First-principles data

| Crystal | Symmetry | Functional | Occupation n_5s per Sn atom | Occupied Sn 5s band center relative to the Fermi level [eV] | Occupation n_5p per Sn atom | Occupied Sn 5p band center relative to the Fermi level [eV] |
|---|---|---|---|---|---|---|
| tetragonal La2 Rh2 Sn1 | P4/mbm, no. 127 | DFT (r2SCAN) | 1.4 | -7.57 | 2.7 | -2.52 |